Computed values

According to r²SCAN+rVV10, a Cl atom (bonded to 3 Ru of the surface; one of 2 alike) of the adsorbed product of the step MoO2Cl* → MoO2* + Cl* (earlier: MoO2Cl2 dissociates at its bond to Cl) on pristine ruthenium (0001) substrate (coverage 0.99 × 10¹⁴ cm⁻²) (remark: the product may have lower forms) has a minimum adsorbate–substrate bond length d(Cl–Ru) of 2.43 Å, a largest Cl(adsorbate)–Ru(surface) bond distance of 2.49 Å and a height along the surface normal, measured from the adsorbate-free slab's topmost heavy atom of 1.9 Å.